First-principles data

When the lithium nickel iron oxide Li2NiFeO4 in I-4m2 is calculated with MACE-MPA-0 (machine-learned potential), the bulk modulus is 115 GPa. When the scandium gallium carbide ScGa3C in Pm-3m is calculated with DFT (PBE), the formation energy from the elements is 0.52 eV/atom. We ran DFT (PBE) on the tungsten chromium oxide WCrO6 in P4/mmm and found that its elastic stiffness constant C33 is 515.6 GPa, its elastic stiffness constant C44 is 67.46 GPa and its highest spin magnetic moment among all atomic sites is 0.123 μ_B. We ran DFT (PBEsol) on ZrNb3C2N2 in P3m1 and found that its theoretical bandgap energy is 0.00 eV.